Q: What does r²SCAN give for solute Au atoms in NbC (space group No. 225) (Δμi ≤ 0 and vacancy E_f ≥ 0 as the only bounds on the rich limits, no limits from other compounds) (remark: not checked against measurements; this route is in doubt)?
A: The equilibrium activation energy for diffusion by the interstitial mechanism, relative to its most stable site (Nb-rich limit) is 8.00 eV and the equilibrium activation energy for diffusion by the interstitial mechanism, relative to its most stable site (C-rich limit) is 7.94 eV.

Task: estimate the RPBE on r2SCAN geometries result for solute Ir atoms in MoP (space group No. 187) (Δμi ≤ 0 and vacancy E_f ≥ 0 as the only bounds on the rich limits, no limits from other compounds) (remark: not checked against measurements).
Answer: equilibrium activation energy for diffusion by the interstitial mechanism, relative to its most stable site (Mo-rich limit) 5.48 eV and equilibrium activation energy for diffusion by the interstitial mechanism, relative to its most stable site (P-rich limit) 6.73 eV

Q: What does r²SCAN give for solute Mo atoms in IrSi (space group No. 62) (Δμi ≤ 0 and vacancy E_f ≥ 0 as the only bounds on the rich limits, no limits from other compounds) (remark: not checked against measurements)?
A: The equilibrium activation energy for diffusion by the interstitial mechanism, relative to its most stable site (Ir-rich limit) is 3.62 eV and the equilibrium activation energy for diffusion by the interstitial mechanism, relative to its most stable site (Si-rich limit) is 4.70 eV.

Q: What does RPBE on r2SCAN geometries give for dissolved In in WC (space group P-6m2) (rich limits set by the pure elements or spontaneous vacancies, ignoring other compounds) (remark: not checked against measurements)?
A: The equilibrium activation energy for diffusion by the interstitial mechanism, relative to its most stable site (W-rich limit) is 9.94 eV and the equilibrium activation energy for diffusion by the interstitial mechanism, relative to its most stable site (C-rich limit) is 10.35 eV.

Task: estimate the r²SCAN result for solute Re atoms in NbSi₂ (space group No. 180) (Δμi ≤ 0 and vacancy E_f ≥ 0 as the only bounds on the rich limits, no limits from other compounds) (remark: not checked against measurements).
Answer: equilibrium activation energy for diffusion by the interstitial mechanism, relative to its most stable site (Nb-rich limit) 4.37 eV and equilibrium activation energy for diffusion by the interstitial mechanism, relative to its most stable site (Si-rich limit) 5.98 eV

Task: estimate the r²SCAN result for solute Mo atoms in HfB₂ (space group No. 191) (Δμi ≤ 0 and vacancy E_f ≥ 0 as the only bounds on the rich limits, no limits from other compounds) (remark: not checked against measurements; may not be converged with the cell's size; this route is in doubt).
Answer: equilibrium activation energy for diffusion by the interstitial mechanism, relative to its most stable site (Hf-rich limit) 12.69 eV and equilibrium activation energy for diffusion by the interstitial mechanism, relative to its most stable site (B-rich limit) 15.90 eV

Task: estimate the r²SCAN result for solute Ir atoms in Ti (space group No. 194) (remark: this method missed its lab check).
Answer: activation energy for interstitial diffusion at equilibrium, referenced to the most stable site 1.80 eV

Task: estimate the r²SCAN result for solute Al atoms in RhSi (space group No. 62) (Δμi ≤ 0 and vacancy E_f ≥ 0 as the only bounds on the rich limits, no limits from other compounds) (remark: not checked against measurements).
Answer: equilibrium activation energy for diffusion by the interstitial mechanism, relative to its most stable site (Rh-rich limit) 3.72 eV and equilibrium activation energy for diffusion by the interstitial mechanism, relative to its most stable site (Si-rich limit) 2.14 eV

Q: What does r²SCAN give for dissolved Pd in MoN (space group Pnma) (rich limits set by the pure elements or spontaneous vacancies, ignoring other compounds) (remark: not checked against measurements; the perfect host can distort, which makes this less sure; this route is in doubt)?
A: The equilibrium activation energy for diffusion by the interstitial mechanism, relative to its most stable site (Mo-rich limit) is 7.30 eV and the equilibrium activation energy for diffusion by the interstitial mechanism, relative to its most stable site (N-rich limit) is 8.32 eV.

Q: What does r²SCAN give for dissolved Os in MoC (space group P-6m2) (rich limits set by the pure elements or spontaneous vacancies, ignoring other compounds) (remark: not checked against measurements)?
A: The equilibrium activation energy for diffusion by the interstitial mechanism, relative to its most stable site (Mo-rich limit) is 10.38 eV and the equilibrium activation energy for diffusion by the interstitial mechanism, relative to its most stable site (C-rich limit) is 10.81 eV.

Task: estimate the optB86b-vdW on r2SCAN geometries result for solute Sb atoms in MoSi₂ (space group No. 139) (Δμi ≤ 0 and vacancy E_f ≥ 0 as the only bounds on the rich limits, no limits from other compounds) (remark: not checked against measurements; may not be converged with the cell's size; this route is in doubt).
Answer: equilibrium activation energy for diffusion by the interstitial mechanism, relative to its most stable site (Mo-rich limit) 8.44 eV and equilibrium activation energy for diffusion by the interstitial mechanism, relative to its most stable site (Si-rich limit) 7.75 eV

Q: What does PBEsol on r2SCAN geometries give for solute Zn atoms in Mo₃Si (space group No. 223) (Δμi ≤ 0 and vacancy E_f ≥ 0 as the only bounds on the rich limits, no limits from other compounds) (remark: not checked against measurements)?
A: The equilibrium activation energy for diffusion by the interstitial mechanism, relative to its most stable site (Mo-rich limit) is 7.30 eV and the equilibrium activation energy for diffusion by the interstitial mechanism, relative to its most stable site (Si-rich limit) is 5.82 eV.